Simulation summary

WTe2, sheet by DFT-HSE06 -> ionization potential 5.0 eV
CdInAlS4, sheet, two layers, parallel, S over a deeper S by DFT (LDA) (remark: doubtful) -> ionization potential 5.0 eV
STeW, two-dimensional (2D) nanosheet, 180°-twisted bilayer, S-on-W stacking by DFT-HSE06 (remark: doubtful) -> ionization potential 3.4 eV
gallium monoselenide (GaSe), two-dimensional (2D) nanosheet, 180°-twisted bilayer, Se-on-Ga stacking by DFT-HSE06 -> ionization potential 5.9 eV
ordered GaSe0.5S0.5, two-dimensional (2D) nanosheet, parallel-stacked bilayer, S on top of Ga by DFT (LDA) (remark: doubtful) -> ionization potential 5.5 eV
GeSb2Te4, sheet by DFT-PBE (remark: doubtful) -> ionization potential 4.3 eV
nickelous bromide (NiBr2), two-dimensional (2D) nanosheet by PBE+D3(BJ) -> ionization potential 5.9 eV
tungsten(IV) sulfide (WS2), two-dimensional (2D) nanosheet, 180°-twisted bilayer, S-on-W stacking by DFT-r2SCAN -> ionization potential 5.5 eV
BiSbSnTe4, two-dimensional (2D) nanosheet, 2L, θ = 180°, Te aligned over a deeper Te atom by PW91 -> ionization potential 4.6 eV
CdSc2Se4 (cadmium scandium selenide), two-dimensional (2D) nanosheet, bilayer, parallel stacking, Se above subsurface Se by DFT-PBE -> ionization potential 5.4 eV
dibismuth tritelluride (Bi2Te3), two-dimensional (2D) nanosheet, two monolayers stacked with a 180° twist, tellurium above tellurium by DFT-HSE06 -> ionization potential 5.4 eV
HfSSe, two-dimensional (2D) nanosheet by PBE+D3(BJ) -> ionization potential 5.7 eV
cadmium dichloride (CdCl2), two-dimensional (2D) nanosheet, 180°-twisted bilayer, Cl-on-Cd stacking by r2SCAN+D3(BJ) -> ionization potential 8.3 eV
ordered In0.5Ga0.5Se, two-dimensional (2D) nanosheet, 180°-twisted bilayer, Se-on-In stacking by DFT (LDA) (remark: doubtful) -> ionization potential 5.9 eV
BiSbSTe2, sheet, two layers, turned 180°, Te over Sb by optB88-vdW -> ionization potential 5.1 eV
SSeW, two-dimensional (2D) nanosheet, double layer, 180° relative rotation, Se facing a hollow of the other layer by DFT-PBE (remark: doubtful) -> ionization potential 5.7 eV
SeTe2Y2, two-dimensional (2D) nanosheet, two monolayers stacked with a 180° twist, tellurium above tellurium by r2SCAN+D3(BJ)-ATM -> ionization potential 6.2 eV
indium(II) sulfide (InS), two-dimensional (2D) nanosheet, parallel bilayer, S-on-S stacking by r2SCAN+D3(BJ) -> ionization potential 6.5 eV
boron nitride (BN), two-dimensional (2D) nanosheet by PBE+D2 -> ionization potential 5.8 eV
WSeTe, sheet, two layers, parallel, Se over W by DFT (LDA) (remark: doubtful) -> ionization potential 4.4 eV
gallium monosulfide (GaS), two-dimensional (2D) nanosheet by r2SCAN+D3(BJ) -> ionization potential 6.5 eV
SnS2, sheet, two layers, parallel, S over S by PBE+D3(BJ) -> ionization potential 6.7 eV
SnSiCS, sheet by HSE03 (remark: doubtful) -> ionization potential 4.5 eV
ordered In0.5Ga0.5S0.5Se0.5, two-dimensional (2D) nanosheet, 180°-twisted bilayer, S-on-Se stacking by HSE06@PBE (remark: doubtful) -> ionization potential 5.8 eV